Simulation summary

Calculations on Si19C21 (space group C2) with r2SCAN yield a magnetic moment per atom of 0.00 μB per atom.